DFT results

At the PET-OMat-S (machine-learned potential) level, Nb2 Re1 S8 W1 (Amm2, orthorhombic) (remark: doubtful: it includes the strain energy of another functional's geometry) shows an energy difference ΔE with respect to the Pmm2 arrangement having 0% dissimilar-atom pairs of -57.56 meV atom⁻¹.